With DFT-PBEsol, we obtain for oxygen incorporated on the fluorine sublattice (site 3 of 4) in NaVF₄ in P2₁/c (sublattice concentration 1/32) a substitution energy of 0.1 eV.